Relaxed structures from a DFT study of gaseous Ti(OMe)4(OMe2); name: (dimethyl ether)tetramethoxotitanium

They can include metastable forms and fragments. An ion may have rearranged or come apart. Learned potentials proposed many of the starting structures.

The neutral form of Ti(OMe)4(OMe2) (6 C, 18 H, 5 O and 1 Ti atoms, singlet), relaxed in ωB97X-D3(BJ):
30
pbc="F F F"
Ti 0.149 -0.302 -0.218
C -2.456 -1.673 -0.558
O -1.648 -0.634 -0.072
H -3.189 -1.283 -1.288
H -1.853 -2.455 -1.055
H -3.017 -2.142 0.27
C 1.972 -1.749 1.607
O 1.18 -0.648 1.239
H 2.992 -1.413 1.861
H 1.545 -2.252 2.494
H 2.037 -2.485 0.786
C 1.585 2.102 -1.214
O 0.654 1.056 -1.321
H 1.304 2.926 -1.894
H 2.598 1.76 -1.492
H 1.624 2.499 -0.183
C 1.106 -1.859 -2.562
O 0.623 -1.697 -1.255
H 1.273 -0.878 -3.041
H 0.381 -2.429 -3.17
H 2.059 -2.417 -2.55
C -0.864 1.18 2.471
O -0.51 1.518 1.134
C -1.494 2.345 0.522
H -0.994 2.098 3.07
H -0.043 0.576 2.875
H -1.799 0.593 2.479
H -2.466 1.827 0.493
H -1.16 2.542 -0.504
H -1.587 3.294 1.078

The cation of Ti(OMe)4(OMe2) (6 C, 18 H, 5 O and 1 Ti atoms, charge +1, doublet), relaxed in ωB97X-D3(BJ):
30
pbc="F F F"
Ti 0.229 -0.105 0.027
C -2.243 -1.753 -0.918
O -1.221 -1.095 -0.2
H -2.582 -1.135 -1.765
H -1.871 -2.72 -1.295
H -3.094 -1.945 -0.247
C 2.085 -1.432 2.071
O 1.41 -0.474 1.273
H 3.013 -0.986 2.459
H 1.445 -1.737 2.915
H 2.329 -2.317 1.464
C 1.569 2.086 -1.596
O 0.636 1.09 -1.214
H 2.007 1.824 -2.573
H 2.374 2.175 -0.849
H 1.052 3.054 -1.689
C 1.131 -1.69 -2.535
O 1.165 -1.657 -1.161
H 0.477 -0.924 -2.98
H 0.91 -2.719 -2.878
H 2.184 -1.506 -2.855
C -0.986 1.053 2.608
O -0.754 1.321 1.212
C -1.845 2.023 0.588
H -1.216 2 3.119
H -0.062 0.625 3.012
H -1.823 0.346 2.72
H -2.756 1.406 0.623
H -1.555 2.215 -0.452
H -2.008 2.975 1.114

The anion of Ti(OMe)4(OMe2) (6 C, 18 H, 5 O and 1 Ti atoms, charge -1, doublet), relaxed in ωB97X-D3(BJ):
30
pbc="F F F"
Ti 0.232 0.043 -0.093
C -1.733 -2.163 -0.297
O -1.502 -0.809 -0.09
H -2.575 -2.329 -1.005
H -0.847 -2.69 -0.71
H -2.006 -2.683 0.65
C 2.43 -1.364 1.343
O 1.356 -0.483 1.407
H 3.382 -0.871 1.648
H 2.292 -2.229 2.032
H 2.582 -1.775 0.325
C 1.55 2.191 -1.693
O 0.495 1.78 -0.892
H 2.246 2.867 -1.146
H 1.191 2.758 -2.581
H 2.156 1.341 -2.072
C 0.604 -1.05 -2.764
O 1.09 -1.043 -1.465
H 1.391 -1.347 -3.494
H 0.224 -0.056 -3.091
H -0.24 -1.766 -2.899
C -1.202 0.543 2.699
O -0.827 1.333 1.586
C -1.909 2.058 1.031
H -1.558 1.191 3.525
H -0.303 -0.012 2.998
H -1.996 -0.17 2.412
H -2.695 1.364 0.685
H -1.503 2.61 0.173
H -2.326 2.76 1.78

The neutral form of Ti(OMe)3(OMe2) (5 C, 15 H, 4 O and 1 Ti atoms, doublet), relaxed in ωB97X-D3(BJ):
25
pbc="F F F"
Ti 0.397 0.063 0.507
C -0.682 -1.774 2.76
O -0.142 -0.668 2.102
H -1.687 -1.543 3.16
H -0.044 -2.071 3.613
H -0.776 -2.647 2.087
C 1.737 -2.102 -0.925
O 0.665 -1.201 -0.877
H 1.378 -3.149 -0.942
H 2.414 -2.001 -0.051
H 2.351 -1.945 -1.833
C 2.551 2.144 -0.265
O 1.608 1.441 0.487
H 3.511 2.215 0.279
H 2.749 1.655 -1.238
H 2.205 3.175 -0.468
C -1.829 0.119 -1.796
O -1.348 0.671 -0.566
C -2.159 1.719 -0.044
H -1.864 0.907 -2.566
H -2.838 -0.3 -1.644
H -1.117 -0.669 -2.073
H -3.177 1.346 0.161
H -1.698 2.061 0.892
H -2.206 2.556 -0.76

The cation of Ti(OMe)3(OMe2) (5 C, 15 H, 4 O and 1 Ti atoms, charge +1, singlet), relaxed in ωB97X-D3(BJ):
25
pbc="F F F"
Ti 0.29 -0.139 0.07
C -0.302 -1.745 2.695
O -0.221 -0.994 1.497
H -1.339 -1.718 3.064
H 0.367 -1.309 3.452
H -0.012 -2.787 2.498
C 1.434 -2.189 -1.997
O 0.773 -1.209 -1.216
H 2.476 -1.881 -2.172
H 0.916 -2.284 -2.963
H 1.414 -3.157 -1.474
C 2.638 1.82 0.737
O 1.454 1.106 0.426
H 2.915 1.637 1.787
H 3.453 1.493 0.075
H 2.456 2.895 0.588
C -2.307 0.215 -1.511
O -1.337 0.844 -0.641
C -1.792 2.08 -0.043
H -2.556 0.911 -2.325
H -3.205 -0.043 -0.93
H -1.839 -0.689 -1.92
H -2.673 1.88 0.583
H -0.967 2.471 0.566
H -2.037 2.792 -0.845

The anion of Ti(OMe)3(OMe2) (5 C, 15 H, 4 O and 1 Ti atoms, charge -1, singlet), relaxed in ωB97X-D3(BJ):
25
pbc="F F F"
Ti 0.293 -0.549 1.146
C 1.081 -1.89 3.955
O 0.734 -1.392 2.723
H 0.385 -2.691 4.288
H 1.067 -1.104 4.741
H 2.103 -2.326 3.951
C 0.129 -2.579 -1.294
O 0.125 -1.5 -0.442
H 0.872 -2.454 -2.113
H -0.863 -2.725 -1.777
H 0.378 -3.529 -0.776
C -0.176 2.634 1.165
O -0.001 1.277 1.027
H 0.742 3.135 1.54
H -0.435 3.116 0.196
H -0.994 2.877 1.876
C 0.521 1.288 -2.494
O -0.804 1.688 -2.801
C -1.752 0.942 -2.057
H 0.694 0.229 -2.764
H 0.739 1.392 -1.417
H 1.198 1.93 -3.078
H -1.586 1.039 -0.97
H -2.749 1.329 -2.321
H -1.699 -0.135 -2.304
